First-principles data

formula & symmetry & case & experiment & functional & remark & ΔEf [eV atom⁻¹] \\
\hline
Cs3NaLa2Ru2O12 & P-4m2 & - & - & SevenNet-l3i5 (machine-learned potential) & - & -1.60 \\
orthorhombic AuCoNa2O4 & Amm2, #38 & - & - & DFT-r2SCAN & not the ground state & -1.16 \\
triclinic AlGa2Nb4O16Sc & P1, #1 & - & - & DFT (LDA) & doubtful: it includes the strain energy of another functional's geometry & -3.06 \\
trigonal potassium hexahydridosilicate & - & - & - & DFT-r2SCAN & - & -0.23 \\
IrBiTe & P213 & - & - & DFT-r2SCAN & - & -0.30 \\
tetragonal Al2Cu4Y & I4/mmm, #139 & - & - & DFT-r2SCAN & - & -0.37 \\
V3GaC & Cmcm & - & - & DFT-r2SCAN & - & -0.51 \\
trigonal Ga2LaPd2Sc & P-3m1, #164 & - & - & vdW-DF & doubtful: it includes the strain energy of another functional's geometry & -0.80 \\
orthorhombic In2STe & Ima2, #46 & - & - & rSCAN & - & -0.45 \\
monoclinic Sb5ScSe3Te6 & Cm, #8 & - & - & MS1 & doubtful: it includes the strain energy of another functional's geometry & -0.37 \\
GaMoO4F & P4/nmm & - & - & DFT (LDA) & doubtful: it includes the strain energy of another functional's geometry & -2.32 \\
tetragonal InLa6Zn & I4/mmm, #139 & - & - & r2SCAN+SOC & doubtful: it includes the strain energy of another functional's geometry & -0.23 \\
Ti2CF2 & P-3m1 & - & - & PET-MAD-S 1.6 (machine-learned potential) & doubtful: it includes the strain energy of another functional's geometry & -2.47 \\
orthorhombic Li4O8SeTe & P2221, #17 & - & - & SCAN & - & -1.61 \\
SnGeSSe & Pmmn & - & - & DFT-r2SCAN & doubtful: it includes the strain energy of another functional's geometry & -0.26 \\
monoclinic AgO2Sb & P21/m, #11 & - & - & PBEsol+D3(BJ) & doubtful: it includes the strain energy of another functional's geometry & -0.80 \\
hexagonal yttrium indium oxide & P63cm, #185 & - & - & DFT-r2SCAN & - & -2.90 \\
monoclinic Br6CdMn2 & C2/m, #12 & - & - & DFT-HSE06 & doubtful: it includes the strain energy of another functional's geometry & -1.26 \\
monoclinic Mo3Ti & P21/m, #11 & - & - & DFT (LDA) & doubtful: it includes the strain energy of another functional's geometry & -0.15 \\
monoclinic Al3As2GaIn2P4 & Cm, #8 & - & - & DFT-PBEsol & - & -0.37 \\
monoclinic CuFeSi4Ti4 & Cm, #8 & - & - & DFT-PBEsol & - & -0.70 \\
orthorhombic AsCuSe2 & Pnma, #62 & nanosheet, 1 ML & - & rVV10 & - & 0.02 \\
orthorhombic Be3GeLi6Si2 & Imm2, #44 & - & - & DFT-HSE06 & - & -0.21 \\
triclinic Br3CdCl3RbSb & P1, #1 & - & - & DFT-PBEsol & - & -1.17 \\
tetragonal CrRh4Ti5 & P4/mmm, #123 & - & - & DFT-r2SCAN & - & -0.65 \\
monoclinic CaCrMoO6 & Cm, #8 & - & - & mBEEF & doubtful: it includes the strain energy of another functional's geometry & -2.41 \\
monoclinic AsCa4Cd2PSb2 & Cm, #8 & - & - & WC & doubtful: it includes the strain energy of another functional's geometry & -0.92 \\
cubic Co7Ni & Fm-3m, #225 & - & - & DFT-r2SCAN & - & -0.02 \\
tetragonal CoGe4Ir & P4/mmm, #123 & - & - & DFT (LDA) & doubtful: it includes the strain energy of another functional's geometry & -0.23 \\
monoclinic SSe2Y2 & C2/m, #12 & - & - & DFT-PBEsol & - & -1.98 \\
orthorhombic silver gallium selenide & - & - & AgGaSe2 (I-42d): formation enthalpy -239.4 kJ/mol (298 K, EMF) & DFT-PBEsol & - & -0.41 \\
Ti2Ag3AuGa2 & P4mm & - & - & MACE-MPA-0 (machine-learned potential) & - & -0.08 \\